Al1 As4 In3 in #8, +1% [100] uniaxial strain by GGA-PBE -> d_max from In to its first coordination shell 2.704 Å, avg. transverse strain εT -0.224 %
Cu1 In1 O8 W2 in #15, under biaxial strain of +1.2% in the (100) plane by GGA-PBEsol -> d_max from In to its first coordination shell 2.240 Å, strain along the (100) plane normal -1.234 %
Ag1 Cu1 In1 Sn1 in #6, under biaxial strain of +1.2% in the (001) plane by GGA-PBEsol -> d_max from In to its first coordination shell 3.203 Å
In6P5As in C222, -2.4% biaxial strain in the (001) plane by r²SCAN -> d_max from In to its first coordination shell 2.604 Å, strain along the (001) plane normal 2.562 %